With DFT-r2SCAN, we obtain for Fe2LaSn (#194) (at the lattice parameters of LaFe2Ge) a magnetic moment of 1.11 μB per atom.

Calculations on NbCo3NiAg (R3m) with DFT (LDA) yield a magnetic moment of 0.39 μB per atom.

Calculations on CsK2MnSe4 (#121) with optB86b-vdW+U+SOC yield a magnetic moment of 0.25 μB per atom.

With DFT-HSE06, we obtain for Ba4NiO8Ta (#65) a magnetic moment of 0.07 μB per atom.